## CrWB8 (P2/m), (1+1) SL
LDA results
N(E) within ~0.4 eV of EF: 0.133 states/eV per atom

## CrMoO4 (R3m), (1+1) SL
rev-vdW-DF2 results
N(E) within ~0.4 eV of EF: 0.137 states/eV per atom

## ZrTiNi2Pd2 (Cmm2), (2+2) SL
TM results
N(E) within ~0.4 eV of EF: 0.753 states/eV per atom

## Sc2Hf4AsP (C2/m), (2+2) SL
MS0 results
N(E) within ~0.4 eV of EF: 0.765 states/eV per atom

## NbSeS (R3m), (1+1) SL
LDA results
N(E) within ~0.4 eV of EF: 0.555 states/eV per atom

## ZrSnS2Te2 (Cm)
HISS+SOC results
N(E) within ~0.4 eV of EF: 0.197 states/eV per atom

## CaRu2Ni3 (P6/mmm)
TPSS results
N(E) within ~0.4 eV of EF: 1.378 states/eV per atom
spin polarization near the Fermi level: -24.36 %
largest local magnetic moment (spin contribution): 0.633 μ_B

## TaNbB3 (C2/m), (2+2) SL
PBEsol results
N(E) within ~0.4 eV of EF: 0.270 states/eV per atom

## Zr2Rh (I4/mmm)
PBEsol results
N(E) within ~0.4 eV of EF: 0.809 states/eV per atom

## IrGe (Pnma)
LDA results
N(E) within ~0.4 eV of EF: 0.512 states/eV per atom

## Mo4IrRhCo2 (P4/nmm), (2+2) SL
N12 results
N(E) within ~0.4 eV of EF: 0.746 states/eV per atom

## eta-Fe2C
r2SCAN results
N(E) within ~0.4 eV of EF: 0.623 states/eV per atom
spin polarization near the Fermi level: -61.88 %
largest local magnetic moment (spin contribution): 1.947 μ_B

## RhPb2 (Cmce)
SCAN results
N(E) within ~0.4 eV of EF: 0.468 states/eV per atom

## Ti4NiPt (P4/nmm), (2+2) SL
PBEsol results
N(E) within ~0.4 eV of EF: 0.815 states/eV per atom
shear modulus (VRH average): 68.88 GPa
Young's modulus E in the Hill approximation: 181.2 GPa
Poisson's ratio (Voigt–Reuss–Hill average): 0.316
polycrystalline longitudinal sound velocity: 5.554 km s⁻¹
vt (polycrystal): 2.882 km s⁻¹

## LaAg2In2 (I4/mmm)
PBEsol results
N(E) within ~0.4 eV of EF: 0.611 states/eV per atom

## W4BC (P2/c), (1+1) SL
r2SCAN results
N(E) within ~0.4 eV of EF: 0.419 states/eV per atom

## Pt2Mg3Ag3 (R-3m), 1 + 1 superlattice
rSCAN results
N(E) within ~0.4 eV of EF: 0.343 states/eV per atom

## WPt2Co (Cmcm)
r2SCAN results
N(E) within ~0.4 eV of EF: 0.841 states/eV per atom
spin polarization near the Fermi level: -17.00 %
largest local magnetic moment (spin contribution): 1.573 μ_B

## AgSb (Pmma)
mBEEF results
N(E) within ~0.4 eV of EF: 0.367 states/eV per atom

## Y2CdAg (Fm-3m)
HSE06 results
N(E) within ~0.4 eV of EF: 0.599 states/eV per atom

## CoNiInBi (Pmn21)
r2SCAN results
N(E) within ~0.4 eV of EF: 0.740 states/eV per atom

## Ni2Zn2Ge (P-3m1)
PBEsol results
N(E) within ~0.4 eV of EF: 0.457 states/eV per atom
shear modulus (VRH average): 60.33 GPa
Young's modulus E in the Hill approximation: 158.4 GPa
elastic constant C11: 230.4 GPa
elastic constant C12: 115.3 GPa
elastic constant C13: 85.19 GPa

## PdPbSe (Pca21)
HSE06 results
N(E) within ~0.4 eV of EF: 0.213 states/eV per atom

## Ta2Zr2In2AlGa (P4mm), (2+2) SL
r2SCAN results
remark: doubtful: differences from other cells or methods may come from unequal k-meshes, smearings or other settings
N(E) within ~0.4 eV of EF: 0.421 states/eV per atom